Computed values

compound & functional & density of states within about 0.4 eV of the Fermi energy [states/eV per atom] \\
\hline
TiN & PBE & 0.408 \\